First-principles data

| compound | symmetry | expt. | functional | shear modulus [GPa] | Young's modulus [GPa] |
|---|---|---|---|---|---|
| Na2MnNb2O5 | No. 160 | - | r2SCAN+U | 73 | 189 |
| MnCo2Al8 | No. 65 | - | r²SCAN | 56 | 141 |
| Ni2B (dinickel boride) | No. 225 | - | r²SCAN | 83 | 224 |
| AgCdGaTe3 | No. 8 | - | r2SCAN+rVV10 | 15 | 40 |
| MgMn2O4 (magnesium manganite) | No. 141 | - | r2SCAN+U | 61 | 162 |
| YSnRuO6 | P-31c | - | r²SCAN | 71 | 184 |
| ThCoSn | No. 189 | - | PBEsol | 54 | 143 |
| LiBi2AsTe2 | No. 164 | - | r2SCAN+rVV10 | 27 | 68 |
| Ti5MoAl2 | No. 139 | - | r²SCAN | 59 | 154 |
| FeSi2O6 | No. 5 | - | r2SCAN+U | 23 | 55 |
| Rb2KZrSeClF4 | No. 99 | - | r²SCAN | 10 | 25 |
| Pb2AsI | No. 166 | - | r2SCAN+rVV10 | 21 | 54 |
| Ba3Sc2V2As2O5 | No. 139 | - | r²SCAN | 51 | 129 |
| Ac2PtBiSb | No. 187 | - | r2SCAN+D4 | 30 | 79 |
| SrMgF4 | Cmc21 | - | r²SCAN | 36 | 92 |
| CrRuO4 | C2/m | - | r2SCAN+U | 106 | 276 |
| Li2NiSi2 | No. 164 | - | PBEsol | 39 | 98 |
| Ba4MnFeWSbO12 | No. 105 | - | r²SCAN | 73 | 182 |
| WTeSe | Cm | - | r2SCAN+rVV10 | 28 | 69 |
| CuTcO3 | No. 9 | - | r2SCAN+U | 71 | 192 |
| MgScHfTiO6 | No. 146 | - | r²SCAN | 81 | 212 |
| Mo4CH2 | Pbam | - | r²SCAN | 172 | 429 |
| aluminum phosphate-34 | No. 148 | AlPO4 (berlinite, P3121): shear modulus = 33 GPa (single crystal, 298 K, isotropic average) | r²SCAN | 12 | 32 |
| Zr2NiGe2 | No. 12 | - | r²SCAN | 83 | 210 |
| Fe3TiN4 | I-42m | - | PBEsol | 40 | 115 |
| B2CO | P-4m2 | - | r²SCAN | 174 | 437 |
| CuFe3O6 | No. 206 | - | r2SCAN+U | 80 | 211 |
| elpasolite Cs2KFeF6 | - | - | r2SCAN+U | 20 | 51 |
| MoRh8 | No. 139 | - | r²SCAN | 161 | 406 |
| Mn3FeRe3F21 | Cc | - | r2SCAN+U | 20 | 47 |
| Co2NiB2 | C2/m | - | r²SCAN | 127 | 327 |
| NbFe2 | No. 227 | - | r²SCAN | 90 | 231 |